Simulation summary

DFT-LDA gives titanium monosilicide (P213, #198) a near-Fermi-level density of states (DOS, window half-width ≈ 0.2 eV) of 0.924 states/eV per atom.